Relaxed structures from a DFT study of Mn on Ge's site at the Lomer edge dislocation in Ge (Fd-3m)

They can include metastable forms and reference structures, such as a clean host or a free molecule. Learned potentials proposed many of the starting structures, and made any amorphous part.

The defect in the dipole's cell (Ge559Mn, net moment 3 μB), relaxed in r2SCAN:
560
Lattice="19.962 -20.1924 -2.0262 19.9653 20.1924 1.9898 0 0 16.0607" pbc="T T T"
Ge 19.936 -18.025 -0.019
Ge 22.085 -16.592 -0.022
Ge 18.029 -16.536 -0.016
Ge 20.483 -12.266 -0.02
Ge 24.494 -12.273 -0.024
Ge 16.594 -12.184 -0.017
Ge 12.666 -12.076 -0.015
Ge 26.564 -10.852 -0.025
Ge 10.651 -10.756 -0.012
Ge 18.565 -10.772 -0.017
Ge 22.495 -10.819 -0.023
Ge 14.663 -10.748 -0.016
Ge 8.645 -6.766 -0.009
Ge 12.641 -6.763 -0.014
Ge 16.518 -6.599 -0.016
Ge 20.394 -6.483 -0.021
Ge 24.424 -6.453 -0.025
Ge 28.554 -6.315 -0.027
Ge 32.657 -6.316 -0.029
Ge 10.641 -5.469 -0.011
Ge 6.779 -5.26 -0.008
Ge 14.505 -5.257 -0.013
Ge 18.355 -5.049 -0.019
Ge 22.336 -5.029 -0.022
Ge 26.397 -4.961 -0.025
Ge 34.814 -4.967 -0.029
Ge 30.603 -4.785 -0.026
Ge 9.392 -1.305 -0.01
Ge 11.886 -1.305 -0.011
Ge 5.62 -0.818 -0.002
Ge 15.654 -0.815 -0.016
Ge 1.579 -0.741 0.002
Ge 19.69 -0.742 -0.018
Ge 23.73 -0.692 -0.02
Ge 37.453 -0.681 -0.025
Ge 27.82 -0.568 -0.028
Ge 33.344 -0.572 -0.043
Ge 34.24 4.174 1.948
Ge 19.641 -19.447 1.988
Ge 22.318 -15.16 1.984
Ge 18.334 -15.128 1.991
Ge 20.383 -13.699 1.983
Ge 24.413 -13.741 1.982
Ge 16.551 -13.524 2.014
Ge 10.646 -9.418 1.994
Ge 14.663 -9.412 1.993
Ge 18.562 -9.383 1.993
Ge 22.496 -9.367 1.985
Ge 26.566 -9.348 1.982
Ge 30.607 -9.341 1.98
Ge 8.632 -8.098 1.997
Ge 12.657 -8.093 1.995
Ge 16.588 -7.967 1.993
Ge 20.491 -7.908 1.988
Ge 24.499 -7.92 1.984
Ge 28.58 -7.833 1.981
Ge 10.64 -4.168 1.996
Ge 6.864 -3.899 1.999
Ge 14.417 -3.895 1.994
Ge 18.171 -3.633 1.988
Ge 22.155 -3.596 1.986
Ge 26.268 -3.499 1.983
Ge 34.935 -3.505 1.98
Ge 30.606 -3.25 1.982
Ge 8.867 -2.594 1.997
Ge 12.412 -2.593 1.996
Ge 5.181 -2.218 2.003
Ge 16.096 -2.213 1.991
Ge 20.05 -2.15 1.989
Ge 24.072 -2.111 1.987
Ge 37.125 -2.116 1.973
Ge 28.236 -1.976 1.984
Ge 32.966 -1.982 1.983
Ge 8.253 1.973 2.001
Ge 13.018 1.974 1.994
Ge 4.055 2.116 2.004
Ge 17.203 2.116 1.99
Ge 21.248 2.161 1.987
Ge 25.241 2.227 1.984
Mn 32.754 2.345 2.012
Ge 35.817 2.266 1.973
Ge 28.998 2.618 1.989
Ge 10.636 3.239 1.998
Ge 6.272 3.494 2.001
Ge 14.995 3.495 1.994
Ge 19.127 3.6 1.99
Ge 23.142 3.637 1.988
Ge 26.952 3.897 1.982
Ge 30.977 4.01 1.978
Ge 8.617 7.823 1.999
Ge 12.672 7.823 1.997
Ge 16.76 7.917 1.994
Ge 20.777 7.917 1.989
Ge 24.678 7.98 1.984
Ge 28.619 8.091 1.98
Ge 10.644 9.329 1.999
Ge 14.687 9.338 1.996
Ge 18.763 9.365 1.993
Ge 22.704 9.399 1.986
Ge 26.61 9.415 1.983
Ge 24.739 13.581 1.984
Ge 16.828 13.733 1.995
Ge 20.858 13.701 1.99
Ge 22.898 15.131 1.988
Ge 18.914 15.158 1.992
Ge 30.682 5.416 3.935
Ge 20.028 -18.038 3.994
Ge 18.151 -16.552 3.995
Ge 22.135 -16.593 3.992
Ge 20.481 -12.27 3.995
Ge 24.493 -12.274 3.99
Ge 16.599 -12.173 4.021
Ge 12.654 -12.054 4.019
Ge 26.564 -10.853 3.989
Ge 18.571 -10.767 4.007
Ge 22.493 -10.822 3.991
Ge 10.64 -10.744 4.008
Ge 14.664 -10.744 4.006
Ge 8.645 -6.768 4.005
Ge 12.64 -6.763 4.002
Ge 16.517 -6.598 4
Ge 20.394 -6.483 3.996
Ge 24.425 -6.453 3.992
Ge 28.554 -6.316 3.99
Ge 32.657 -6.317 3.988
Ge 10.64 -5.468 4.004
Ge 6.779 -5.261 4.006
Ge 14.504 -5.256 4.002
Ge 18.355 -5.048 3.997
Ge 22.336 -5.029 3.994
Ge 26.398 -4.961 3.992
Ge 34.814 -4.968 3.988
Ge 30.604 -4.786 3.989
Ge 9.39 -1.304 4.003
Ge 11.884 -1.303 4.003
Ge 5.617 -0.818 4.009
Ge 15.653 -0.814 3.997
Ge 1.575 -0.742 4.01
Ge 19.688 -0.74 3.995
Ge 23.725 -0.69 3.992
Ge 37.443 -0.679 3.969
Ge 27.807 -0.571 3.996
Ge 33.327 -0.591 4.024
Ge 7.849 0.557 4.008
Ge 13.422 0.559 4.001
Ge 3.735 0.694 4.011
Ge 17.531 0.698 3.997
Ge 21.574 0.75 3.995
Ge 25.604 0.817 3.993
Ge 35.536 0.817 3.985
Ge 29.336 1.283 4.012
Ge 31.782 1.256 3.983
Ge 10.642 4.774 4.005
Ge 6.425 4.956 4.008
Ge 14.861 4.957 4.002
Ge 18.934 5.034 3.996
Ge 22.923 5.055 3.992
Ge 26.773 5.26 3.982
Ge 34.504 5.355 4.027
Ge 8.587 6.304 4.006
Ge 12.697 6.304 4.004
Ge 16.837 6.449 4
Ge 20.878 6.488 3.995
Ge 24.759 6.606 3.988
Ge 28.67 6.725 3.962
Ge 32.608 6.815 4.005
Ge 14.686 10.842 4.004
Ge 18.76 10.817 4
Ge 22.7 10.794 3.993
Ge 26.603 10.758 3.989
Ge 24.675 12.207 3.991
Ge 16.755 12.265 4.002
Ge 20.767 12.271 3.996
Ge 12.67 12.358 4.006
Ge 19.087 16.594 4
Ge 23.076 16.551 3.995
Ge 21.193 18.035 3.995
Ge 19.672 -19.446 6.003
Ge 22.324 -15.159 6
Ge 18.346 -15.133 6.003
Ge 20.385 -13.698 6.001
Ge 24.416 -13.741 5.998
Ge 16.513 -13.577 6.005
Ge 10.64 -9.413 6.016
Ge 14.661 -9.408 6.013
Ge 18.564 -9.38 6.013
Ge 22.496 -9.368 6
Ge 26.566 -9.349 5.998
Ge 30.607 -9.343 5.996
Ge 8.627 -8.094 6.015
Ge 12.654 -8.091 6.011
Ge 16.588 -7.966 6.009
Ge 20.493 -7.906 6.006
Ge 24.499 -7.921 5.999
Ge 28.58 -7.835 5.997
Ge 10.639 -4.166 6.011
Ge 6.864 -3.897 6.011
Ge 14.417 -3.893 6.008
Ge 18.171 -3.63 6.003
Ge 22.157 -3.592 6
Ge 26.266 -3.501 6.002
Ge 34.95 -3.519 6.006
Ge 30.599 -3.26 6.004
Ge 8.867 -2.592 6.011
Ge 12.411 -2.593 6.01
Ge 5.182 -2.216 6.016
Ge 16.096 -2.21 6.005
Ge 20.051 -2.148 6.003
Ge 24.073 -2.107 6
Ge 37.127 -2.106 5.983
Ge 28.236 -1.98 6.003
Ge 32.967 -2.02 6.02
Ge 8.265 1.972 6.015
Ge 13.015 1.974 6.009
Ge 4.09 2.112 6.019
Ge 17.19 2.115 6.005
Ge 21.215 2.158 6.002
Ge 25.167 2.219 6
Ge 36.039 2.219 5.984
Ge 28.845 2.609 5.997
Ge 32.379 2.569 5.969
Ge 10.64 3.238 6.012
Ge 6.291 3.494 6.015
Ge 14.989 3.496 6.009
Ge 19.108 3.602 6.006
Ge 23.095 3.64 6.002
Ge 26.841 3.908 5.996
Ge 34.365 3.907 5.976
Ge 30.632 4.171 5.979
Ge 8.616 7.822 6.014
Ge 12.672 7.822 6.012
Ge 16.76 7.916 6.008
Ge 20.778 7.916 6.002
Ge 24.68 7.977 5.996
Ge 28.631 8.073 5.974
Ge 10.644 9.329 6.013
Ge 14.687 9.338 6.011
Ge 18.763 9.364 6.007
Ge 22.706 9.397 5.999
Ge 26.62 9.402 5.986
Ge 24.739 13.581 5.997
Ge 16.828 13.732 6.01
Ge 20.858 13.7 6.005
Ge 22.897 15.131 6.001
Ge 18.914 15.157 6.005
Ge 20.039 -18.038 8.011
Ge 18.162 -16.55 8.011
Ge 22.143 -16.592 8.008
Ge 20.482 -12.27 8.01
Ge 24.493 -12.275 8.006
Ge 16.582 -12.205 8.012
Ge 12.657 -12.08 8.016
Ge 26.564 -10.854 8.005
Ge 10.643 -10.756 8.018
Ge 14.66 -10.756 8.014
Ge 18.557 -10.786 8.011
Ge 22.493 -10.821 8.007
Ge 8.639 -6.762 8.02
Ge 12.638 -6.759 8.016
Ge 16.518 -6.592 8.014
Ge 20.399 -6.475 8.008
Ge 24.424 -6.455 8.008
Ge 28.553 -6.319 8.008
Ge 32.659 -6.32 8.005
Ge 10.638 -5.466 8.019
Ge 6.776 -5.256 8.02
Ge 14.504 -5.253 8.016
Ge 18.356 -5.045 8.011
Ge 22.34 -5.024 8.008
Ge 26.398 -4.962 8.009
Ge 34.821 -4.977 8.01
Ge 30.603 -4.791 8.008
Ge 9.393 -1.306 8.019
Ge 11.886 -1.305 8.019
Ge 5.628 -0.821 8.025
Ge 15.653 -0.815 8.014
Ge 1.595 -0.748 8.027
Ge 19.689 -0.741 8.011
Ge 23.732 -0.691 8.009
Ge 37.481 -0.694 7.994
Ge 27.837 -0.554 8.005
Ge 33.38 -0.566 8.002
Ge 7.856 0.557 8.023
Ge 13.423 0.559 8.016
Ge 3.75 0.694 8.027
Ge 17.531 0.699 8.013
Ge 21.575 0.751 8.01
Ge 25.61 0.823 8.009
Ge 35.605 0.822 7.996
Ge 29.371 1.315 8.002
Ge 31.86 1.31 8.005
Ge 10.643 4.773 8.02
Ge 6.428 4.956 8.023
Ge 14.858 4.957 8.017
Ge 18.927 5.035 8.013
Ge 22.909 5.057 8.009
Ge 26.753 5.267 8.005
Ge 34.466 5.271 7.988
Ge 30.621 5.466 7.995
Ge 8.588 6.304 8.021
Ge 12.696 6.304 8.019
Ge 16.832 6.451 8.016
Ge 20.869 6.491 8.012
Ge 24.742 6.611 8.007
Ge 28.625 6.766 7.999
Ge 32.605 6.783 7.998
Ge 14.687 10.841 8.019
Ge 18.761 10.817 8.015
Ge 22.7 10.792 8.007
Ge 26.607 10.751 7.996
Ge 24.678 12.201 8.001
Ge 16.756 12.264 8.018
Ge 20.768 12.27 8.01
Ge 12.67 12.356 8.021
Ge 19.087 16.599 8.009
Ge 23.076 16.551 8.009
Ge 21.195 18.037 8.009
Ge 19.673 -19.446 10.019
Ge 22.325 -15.159 10.018
Ge 18.348 -15.132 10.02
Ge 20.386 -13.698 10.018
Ge 24.416 -13.741 10.014
Ge 16.516 -13.575 10.02
Ge 10.639 -9.411 10.019
Ge 14.661 -9.407 10.016
Ge 18.566 -9.376 10.008
Ge 22.495 -9.369 10.015
Ge 26.565 -9.351 10.013
Ge 30.606 -9.344 10.011
Ge 8.625 -8.092 10.026
Ge 12.654 -8.09 10.022
Ge 16.588 -7.965 10.018
Ge 20.494 -7.903 10.011
Ge 24.497 -7.923 10.015
Ge 28.578 -7.838 10.013
Ge 10.641 -4.167 10.027
Ge 6.866 -3.899 10.03
Ge 14.418 -3.894 10.025
Ge 18.172 -3.631 10.019
Ge 22.157 -3.593 10.017
Ge 26.271 -3.495 10.013
Ge 34.947 -3.503 10.011
Ge 30.607 -3.249 10.012
Ge 8.868 -2.593 10.027
Ge 12.413 -2.593 10.027
Ge 5.185 -2.217 10.034
Ge 16.097 -2.211 10.021
Ge 20.051 -2.148 10.019
Ge 24.074 -2.108 10.017
Ge 37.14 -2.112 10.003
Ge 28.242 -1.97 10.014
Ge 32.974 -1.979 10.012
Ge 8.268 1.972 10.031
Ge 13.016 1.973 10.024
Ge 4.097 2.112 10.035
Ge 17.19 2.115 10.021
Ge 21.214 2.158 10.018
Ge 25.167 2.22 10.016
Ge 36.054 2.221 10.003
Ge 28.846 2.599 10.013
Ge 32.392 2.598 10.014
Ge 10.641 3.239 10.028
Ge 6.295 3.495 10.031
Ge 14.989 3.496 10.025
Ge 19.107 3.602 10.021
Ge 23.093 3.641 10.018
Ge 26.844 3.906 10.013
Ge 34.384 3.915 10.002
Ge 30.621 4.172 10.009
Ge 8.616 7.822 10.03
Ge 12.672 7.822 10.028
Ge 16.758 7.917 10.024
Ge 20.774 7.917 10.019
Ge 24.673 7.981 10.015
Ge 28.607 8.098 10.01
Ge 10.643 9.328 10.029
Ge 14.686 9.338 10.027
Ge 18.761 9.365 10.023
Ge 22.7 9.4 10.017
Ge 26.601 9.422 10.013
Ge 24.742 13.574 10.012
Ge 16.833 13.726 10.03
Ge 20.858 13.701 10.018
Ge 22.901 15.127 10.015
Ge 18.914 15.16 10.018
Ge 20.031 -18.038 12.029
Ge 18.154 -16.551 12.027
Ge 22.137 -16.593 12.025
Ge 20.48 -12.271 12.027
Ge 24.493 -12.275 12.023
Ge 16.605 -12.165 11.999
Ge 12.652 -12.051 12.012
Ge 26.563 -10.854 12.021
Ge 18.575 -10.761 12.013
Ge 22.492 -10.823 12.024
Ge 10.639 -10.741 12.026
Ge 14.664 -10.743 12.022
Ge 8.645 -6.767 12.037
Ge 12.64 -6.762 12.031
Ge 16.518 -6.597 12.028
Ge 20.395 -6.483 12.023
Ge 24.424 -6.453 12.02
Ge 28.554 -6.317 12.018
Ge 32.658 -6.318 12.016
Ge 10.64 -5.468 12.034
Ge 6.779 -5.26 12.038
Ge 14.505 -5.256 12.031
Ge 18.355 -5.048 12.026
Ge 22.336 -5.028 12.024
Ge 26.398 -4.961 12.019
Ge 34.817 -4.97 12.014
Ge 30.604 -4.789 12.016
Ge 9.394 -1.306 12.035
Ge 11.887 -1.305 12.034
Ge 5.628 -0.82 12.042
Ge 15.653 -0.815 12.029
Ge 1.596 -0.749 12.044
Ge 19.69 -0.742 12.027
Ge 23.733 -0.691 12.024
Ge 37.482 -0.693 12.011
Ge 27.838 -0.555 12.023
Ge 33.383 -0.562 12.021
Ge 7.857 0.557 12.039
Ge 13.423 0.559 12.032
Ge 3.75 0.694 12.043
Ge 17.532 0.698 12.028
Ge 21.576 0.75 12.025
Ge 25.611 0.823 12.024
Ge 35.607 0.824 12.013
Ge 29.371 1.315 12.024
Ge 31.86 1.312 12.023
Ge 10.643 4.773 12.036
Ge 6.428 4.956 12.04
Ge 14.859 4.957 12.033
Ge 18.927 5.035 12.029
Ge 22.91 5.057 12.026
Ge 26.755 5.267 12.022
Ge 34.469 5.274 12.014
Ge 30.621 5.469 12.019
Ge 8.588 6.304 12.038
Ge 12.697 6.303 12.035
Ge 16.833 6.45 12.032
Ge 20.87 6.491 12.028
Ge 24.744 6.61 12.023
Ge 28.625 6.769 12.021
Ge 32.607 6.784 12.013
Ge 14.688 10.84 12.035
Ge 18.763 10.813 12.033
Ge 22.699 10.795 12.025
Ge 26.605 10.753 12.029
Ge 24.677 12.204 12.026
Ge 16.76 12.26 12.036
Ge 20.766 12.274 12.028
Ge 12.671 12.354 12.037
Ge 23.081 16.548 12.024
Ge 19.095 16.591 12.029
Ge 21.201 18.034 12.024
Ge 19.646 -19.445 14.035
Ge 22.318 -15.16 14.035
Ge 18.333 -15.13 14.034
Ge 20.381 -13.7 14.038
Ge 24.413 -13.742 14.031
Ge 16.562 -13.512 14.006
Ge 10.646 -9.418 14.042
Ge 14.663 -9.411 14.035
Ge 18.562 -9.383 14.032
Ge 22.496 -9.367 14.029
Ge 26.566 -9.348 14.027
Ge 30.606 -9.342 14.025
Ge 8.631 -8.097 14.045
Ge 12.656 -8.093 14.039
Ge 16.588 -7.967 14.035
Ge 20.491 -7.908 14.032
Ge 24.499 -7.92 14.028
Ge 28.579 -7.834 14.027
Ge 10.641 -4.168 14.042
Ge 6.865 -3.898 14.045
Ge 14.418 -3.896 14.04
Ge 18.171 -3.632 14.034
Ge 22.156 -3.595 14.031
Ge 26.267 -3.499 14.026
Ge 34.946 -3.509 14.021
Ge 30.6 -3.256 14.022
Ge 8.867 -2.593 14.043
Ge 12.412 -2.594 14.042
Ge 5.183 -2.216 14.049
Ge 16.096 -2.212 14.037
Ge 20.05 -2.149 14.035
Ge 24.073 -2.109 14.032
Ge 37.129 -2.105 14.023
Ge 28.238 -1.979 14.026
Ge 32.963 -2 14.011
Ge 8.266 1.972 14.047
Ge 13.016 1.974 14.04
Ge 17.192 2.115 14.036
Ge 21.217 2.157 14.033
Ge 25.171 2.218 14.032
Ge 36.044 2.222 14.023
Ge 28.85 2.608 14.032
Ge 10.64 3.238 14.044
Ge 6.292 3.494 14.047
Ge 14.99 3.495 14.04
Ge 19.11 3.601 14.037
Ge 23.097 3.64 14.034
Ge 26.846 3.908 14.031
Ge 34.373 3.913 14.025
Ge 30.632 4.177 14.036
Ge 8.616 7.822 14.046
Ge 12.673 7.822 14.043
Ge 16.761 7.916 14.04
Ge 20.779 7.915 14.037
Ge 24.68 7.978 14.033
Ge 28.63 8.075 14.046
Ge 10.644 9.327 14.045
Ge 14.687 9.337 14.043
Ge 18.765 9.363 14.041
Ge 22.705 9.398 14.033
Ge 26.619 9.404 14.039
Ge 24.738 13.582 14.031
Ge 16.831 13.731 14.04
Ge 20.857 13.702 14.037
Ge 22.897 15.133 14.034
Ge 18.914 15.16 14.039
Ge 4.092 2.112 14.051
Ge 32.384 2.581 14.055
Ge 13.424 0.559 16.047
Ge 17.533 0.697 16.043
Ge 21.578 0.749 16.04
Ge 25.611 0.816 16.038
Ge 35.555 0.82 16.025
Ge 29.348 1.292 16.026
Ge 14.861 4.957 16.048
Ge 18.934 5.034 16.044
Ge 22.924 5.055 16.043
Ge 26.774 5.262 16.044
Ge 34.516 5.377 15.959
Ge 16.837 6.449 16.048
Ge 20.879 6.487 16.045
Ge 24.759 6.607 16.041
Ge 32.605 6.817 16.003
Ge 14.687 10.842 16.049
Ge 18.76 10.818 16.046
Ge 22.7 10.794 16.039
Ge 26.603 10.759 16.037
Ge 24.675 12.207 16.037
Ge 16.756 12.265 16.049
Ge 20.767 12.272 16.043
Ge 19.088 16.598 16.049
Ge 23.076 16.553 16.043
Ge 21.195 18.039 16.044
Ge 7.851 0.557 16.054
Ge 3.739 0.694 16.058
Ge 31.804 1.289 16.051
Ge 10.642 4.774 16.052
Ge 6.424 4.956 16.055
Ge 30.68 5.416 16.084
Ge 8.587 6.303 16.054
Ge 12.698 6.303 16.051
Ge 28.671 6.728 16.058
Ge 12.67 12.357 16.051
